Crystal  System  Method  Remark  Zn 2p binding energy relative to the average for zinc in the defect-free film [eV]
InGaZnO$_4$ in a low-density amorphous state at 5.53 g/cm³  Zn atom (neighbours O at 1.98, 2.03 and 2.09 Å; H at 1.71 Å; nearest metal Zn at 3.02 Å; 1.71 Å from the defect) at an O vacancy holding one H (charge -1; as H on metal; the missing O was bonded to 1 In, 1 Ga and 1 Zn; nearest metals Zn at 1.8 Å, In at 2.4 Å, Ga at 2.8 Å, In at 2.9 Å and Zn at 3.0 Å)  r2SCAN ΔSCF  not checked against measurements; a learned potential made the glass; metals trap two of the electrons, and in HSE06 such forms are almost never as stable as charge +1; includes a lasting rearrangement of the glass; without the cell's charged background, about 0.2 eV higher per unit of positive charge  0.38